{"formula": "K2CdH4", "sg": "I4/mmm", "case": "in the K2MgH4 lattice", "xc": "PBEsol", "lowest optical phonon at the zone centre (negative if imaginary) [cm⁻¹]": 115.2, "mean electronic relative permittivity": 4.694, "long-wavelength refractive index (mean over directions)": 2.167, "birefringence (extraordinary less ordinary index)": -0.181}
{"formula": "LaY2RhPd2Ge3", "sg": "Amm2", "xc": "MACE-MPA-0 (machine-learned potential)", "lowest optical phonon at the zone centre (negative if imaginary) [cm⁻¹]": 80.18}
{"formula": "CoGeF4", "sg": "C2/c", "xc": "PBEsol", "lowest optical phonon at the zone centre (negative if imaginary) [cm⁻¹]": -111.9}
{"formula": "NaCl-type NpS", "case": "(001) biaxial strain, ε = +2.4%", "xc": "PBEsol", "lowest optical phonon at the zone centre (negative if imaginary) [cm⁻¹]": 276.1}
{"formula": "Sr3Ag2Zn2Sb4", "sg": "P-3m1", "xc": "PBEsol", "lowest optical phonon at the zone centre (negative if imaginary) [cm⁻¹]": 25.62}
{"formula": "BaBi2In2O7", "sg": "R32", "xc": "MACE-MPA-0 (machine-learned potential)", "lowest optical phonon at the zone centre (negative if imaginary) [cm⁻¹]": -112.5}
{"formula": "CeCu2Si2", "sg": "I4/mmm", "case": "at a pressure of 4 GPa", "xc": "r²SCAN", "lowest optical phonon at the zone centre (negative if imaginary) [cm⁻¹]": 94.60}
{"formula": "C7H3F2N", "sg": "P21/m", "case": "at a pressure of 3 GPa", "xc": "rVV10", "lowest optical phonon at the zone centre (negative if imaginary) [cm⁻¹]": 44.19}
{"formula": "Ti6N6TeS2", "sg": "P-31m", "xc": "HSE06", "lowest optical phonon at the zone centre (negative if imaginary) [cm⁻¹]": -168.9}
{"formula": "BaNiSn2", "sg": "Cmcm", "xc": "r²SCAN", "lowest optical phonon at the zone centre (negative if imaginary) [cm⁻¹]": 53.04}
{"formula": "S2As2O9", "sg": "P21/c", "xc": "MACE-MPA-0+D3(BJ) (machine-learned potential)", "lowest optical phonon at the zone centre (negative if imaginary) [cm⁻¹]": 27.28}
{"formula": "Ca3NbN3", "sg": "Cmcm", "xc": "PET-OMat-S (machine-learned potential)", "lowest optical phonon at the zone centre (negative if imaginary) [cm⁻¹]": 41.48}
{"formula": "Zn2GeTiP4", "sg": "I-4", "xc": "SevenNet-0 (machine-learned potential)", "lowest optical phonon at the zone centre (negative if imaginary) [cm⁻¹]": 65.49}
{"formula": "SrScAgTe3", "sg": "P21/m", "xc": "PBEsol", "lowest optical phonon at the zone centre (negative if imaginary) [cm⁻¹]": 35.29}
{"formula": "MgPbMo2O8", "sg": "I-4", "xc": "MACE-MPA-0 (machine-learned potential)", "lowest optical phonon at the zone centre (negative if imaginary) [cm⁻¹]": -112.5}
{"formula": "AlGeTaO6", "sg": "P42nm", "xc": "PBEsol", "lowest optical phonon at the zone centre (negative if imaginary) [cm⁻¹]": 74.14, "mean electronic relative permittivity": 4.698, "long-wavelength refractive index (mean over directions)": 2.167}
{"formula": "ZnSiN2", "sg": "R3m", "xc": "PET-MAD-S 1.6 (machine-learned potential)", "lowest optical phonon at the zone centre (negative if imaginary) [cm⁻¹]": 181.4}
{"formula": "Mg2GaBiO6", "sg": "R3", "xc": "MACE-MPA-0 (machine-learned potential)", "lowest optical phonon at the zone centre (negative if imaginary) [cm⁻¹]": 160.3}
{"formula": "ordered Hf0.8Zr0.2S1.6Te0.4", "sg": "P3m1", "xc": "rVV10", "lowest optical phonon at the zone centre (negative if imaginary) [cm⁻¹]": 12.60}
{"formula": "MgGeO3", "sg": "P21/m", "xc": "rev-vdW-DF2", "lowest optical phonon at the zone centre (negative if imaginary) [cm⁻¹]": 83.36}
{"formula": "La3Al4Ge2", "sg": "C2/m", "xc": "MACE-MPA-0 (machine-learned potential)", "lowest optical phonon at the zone centre (negative if imaginary) [cm⁻¹]": 52.62}
{"formula": "TaWCo3Ni3", "sg": "Amm2", "xc": "PBEsol", "lowest optical phonon at the zone centre (negative if imaginary) [cm⁻¹]": 99.63}
{"formula": "Cr3Te4", "sg": "R-3", "xc": "PBEsol", "lowest optical phonon at the zone centre (negative if imaginary) [cm⁻¹]": 70.01}
{"formula": "SrPb3Po4", "sg": "Pm-3m", "xc": "PET-MAD-S 1.6 (machine-learned potential)", "lowest optical phonon at the zone centre (negative if imaginary) [cm⁻¹]": -32.60}
{"formula": "ordered Ba0.5Sr0.5TiO3", "sg": "P4mm", "case": "(001) biaxial strain, ε = -0.8%", "xc": "PBEsol", "lowest optical phonon at the zone centre (negative if imaginary) [cm⁻¹]": 89.29, "mean electronic relative permittivity": 6.181, "long-wavelength refractive index (mean over directions)": 2.486, "birefringence (extraordinary less ordinary index)": -0.116, "experimental value": "Ba0.5Sr0.5TiO3 (alloy, Pm-3m): electronic permittivity = 5.43 (298 K, square of refractive index, film deposited at 25% OMR, refractive index squared), refractive index = 2.37 (film, at 600 nm, 298 K)"}
{"formula": "Sc4FeSeS2", "sg": "P2/m", "xc": "PBEsol", "lowest optical phonon at the zone centre (negative if imaginary) [cm⁻¹]": 63.68}
{"formula": "Sr4Sb2O", "sg": "I4mm", "xc": "SevenNet-l3i5 (machine-learned potential)", "lowest optical phonon at the zone centre (negative if imaginary) [cm⁻¹]": 56.93}
{"formula": "K2Au", "sg": "P6/mmm", "xc": "PBEsol", "lowest optical phonon at the zone centre (negative if imaginary) [cm⁻¹]": -53.14}
{"formula": "C16H30Si2", "sg": "P-1", "xc": "PET-OMAD-S+D3(BJ) (machine-learned potential)", "lowest optical phonon at the zone centre (negative if imaginary) [cm⁻¹]": 33.06}
{"formula": "ordered In0.75Al0.25P0.375As0.625", "sg": "R3m", "xc": "PET-OMat-S (machine-learned potential)", "lowest optical phonon at the zone centre (negative if imaginary) [cm⁻¹]": 24.99}
{"formula": "Al4Co5", "sg": "I4/mmm", "xc": "PBEsol", "lowest optical phonon at the zone centre (negative if imaginary) [cm⁻¹]": -84.75}
{"formula": "C7H5F2NO", "sg": "P21", "case": "at a pressure of 4 GPa", "xc": "r2SCAN+D3(BJ)", "lowest optical phonon at the zone centre (negative if imaginary) [cm⁻¹]": 77.28}